| compound | space group | system | method | remark | result |
|---|---|---|---|---|---|
| RaBrCl | Pnma | - | AFQMC on cohesion (with the RPA's size correction) | - | auxiliary-field QMC cohesive energy E_coh 4.111 eV atom⁻¹; correlation share of E_coh 24 % |
| ilmenite-type lithium metaarsenate | - | - | r2SCAN+rVV10 | - | magnetic moment 0.00 μB/atom |
| CeRuGe5 | C2/m | - | r2SCAN meta-GGA | the magnetic order is undecided | magnetic moment 0.00 μB/atom |
| Ag3Au5 | Cmmm | - | r2SCAN meta-GGA | - | magnetic moment 0.00 μB/atom |
| Co4ZnSi3(01-12) surface | R3 | - | r2SCAN meta-GGA | - | surface formation energy 2.10 J/m2 |
| La3MnFeS7 | P63 | - | r2SCAN meta-GGA | - | magnetic moment 0.00 μB/atom |
| scheelite-type BaMoO4 | I41/a | gap: HSE06 | the Bethe-Salpeter equation (on r2SCAN's bands, from HSE06's gap) | - | first optically allowed excitonic transition energy (using the HSE06 bandgap) 3.77 eV |
| V3Si2O8 | Cmce | transition: Néel | HSE06 fit to orders | - | Curie-Weiss temperature from HSE06 energy mapping -721 K |
| Ba2HgTeO6 | R-3 | - | AFQMC on the volume (with the RPA's size correction) | - | AFQMC bulk modulus 123 GPa; V_AFQMC 14.98 Å³ per atom; ΔV/V (AFQMC − DFT) -1.4 % |
| BaAu3Sb(1 0 0) surface | Cmcm | - | r2SCAN meta-GGA | perhaps lowered by a distortion | surface formation energy 0.57 J/m2 |
| paratellurite (tellurium(IV) oxide) | - | (1 1 2) surface plane | r2SCAN meta-GGA | - | surface formation energy 0.53 J/m2 |
| K2PtTe2 | Immm | - | r2SCAN meta-GGA | - | atomic volume 32.6 Å³ per atom |